First-principles data

monoclinic AlLuBr4Cl2 [C2, #5] by GAM → electron effective mass 0.61 m0
orthorhombic Pt2ZnBaO6 [Amm2, #38] by DFT-PBEsol → electron effective mass 1.07 m0
rhombohedral ZnLaPO [R-3m, #166] by DFT-r2SCAN → electron effective mass 0.29 m0
monoclinic CuScSSe [C2/m, #12] by DFT-PBEsol → electron effective mass 0.75 m0
RbCsAg2Au2P2 [C2] by DFT-r2SCAN (remark: doubtful) → electron effective mass 0.24 m0
rhombohedral AlGa2LuO6 [R-3, #148] by WC → electron effective mass 0.33 m0
monoclinic BiHg2Ba4AsSb2 [Pm, #6] by TASK → electron effective mass 0.31 m0
monoclinic Sc3RbK2Se6 [Cm, #8] by AK13 (remark: doubtful) → electron effective mass 1.23 m0
hexagonal ScSeH [P-6m2, #187] by DFT-HSE06 → electron effective mass 0.29 m0
monoclinic CdNaKO2 [C2/m, #12] by DFT-r2SCAN → electron effective mass 0.32 m0
GeSb2STe3 [R3m] by DFT-r2SCAN (remark: doubtful: the gap is so narrow that the bands may be inverted) → electron effective mass 0.17 m0
LiGaS2 [P-4m2] by DFT-r2SCAN → electron effective mass 0.26 m0
monoclinic ordered CdGeAs1.5P0.5 [C2, #5] by HISS → electron effective mass 0.07 m0
Ag3TlTiS4 [P-43m] by vdW-DF-cx → electron effective mass 1.11 m0
tetragonal HgNaCsSe2 [I-4m2, #119] by mBJ → electron effective mass 0.27 m0
rhombohedral SnPb3STe3 [R3m, #160] by DFT-HSE06 → electron effective mass 0.14 m0